Task: estimate the HSE06+D3 result for BIBO (BiB3O6).
Answer: total magnetic moment per atom 0.00 μB/atom

Q: What does r2SCAN give for Zn2SCl2 [I-4m2]?
A: The mean atomic volume is 23.1 A^3/atom.

Task: estimate the r2SCAN+rVV10 result for the (0001) surface of CsHf4ON5 [R-3m].
Answer: E_ads of H2O (this calculation's functional) -1.01 eV

Task: estimate the r2SCAN+U result for beta-BiFeO3 [Pnma].
Answer: total magnetic moment per atom 0.00 μB/atom
As measured, BiFeO3 (perovskite) has a saturation moment per atom of 0.01 μB (in a saturating field, 5 K, weak ferromagnetism of canted antiferromagnet, epitaxial film, SQUID magnetometry).